{"formula": "monoclinic RbBiO₂", "sg": "#15", "xc": "DFT (PBE)", "volume [Å^3/atom]": 22.9}
{"formula": "trigonal GaAlP₂", "sg": "#156", "case": "+1.5% uniaxial strain along [11-20]", "xc": "DFT (PBE)", "wavenumber of the lowest-lying optical phonon at the Brillouin zone centre (negative if imaginary) [cm⁻¹]": 68.84, "average high-frequency dielectric constant": 9.299, "static refractive index n(0) averaged over directions": 3.050}
{"formula": "trigonal WMoS₂Se₂", "sg": "#156", "xc": "r²SCAN+rVV10", "remark": "doubtful: it includes the strain energy of another functional's geometry", "formation energy from the elements [eV atom⁻¹]": -0.83}
{"formula": "triclinic K₄CoSi₂O₇", "sg": "#2", "xc": "PBE+U", "formation energy from the elements [eV atom⁻¹]": -2.46}
{"formula": "PtCoSi", "sg": "Pm", "case": "on the lattice of PtPdSi", "xc": "r2SCAN meta-GGA", "density of states within about 0.2 eV of the Fermi energy [states/eV per atom]": 0.294, "electron spin polarization in an energy window around EF [%]": -48.38, "maximum atom-resolved spin moment [μ_B]": 1.806}
{"formula": "cubic elemental sodium", "sg": "#229", "experimental value": "C44 4.2 GPa (cubic, single crystal, 298 K, adiabatic), Poisson's ratio 0.34", "xc": "DFT (PBE)", "elastic stiffness coefficient c44 [GPa]": 6.15, "isotropic Poisson ratio (VRH)": 0.344}
{"formula": "monoclinic MgHg₂ZnTe₄", "sg": "#6", "case": "at 3 GPa", "xc": "DFT (PBEsol)", "volume [Å^3/atom]": 30.6}
{"formula": "rhombohedral TiCrC₂", "sg": "#166", "case": "+0.8% biaxial strain in the (0001) plane", "xc": "DFT (PBEsol)", "lattice parameter a [Å]": 2.954, "unit cell dimension c [Å]": 14.36, "ρ [g/cc]": 5.691, "nearest-neighbor distance averaged over all atoms [Å]": 2.065, "shortest Ti nearest-neighbour distance [Å]": 2.121, "longest Ti bond length in the first coordination shell [Å]": 2.121}